First-principles data

| formula | space group | system | method | substitution energy E_sub [eV] |
|---|---|---|---|---|
| FrPtF6 | R-3m | Co substituting for Pt, 1 in 4 | PBEsol | -1.1 |